Simulation summary

Compound  Space group  Functional  Computed difference between the direct and fundamental band gaps (G0W0+SOC) [eV]
PbSb2O6  P-31m  G₀W₀@r²SCAN (with r²SCAN's spin-orbit coupling added)  0.47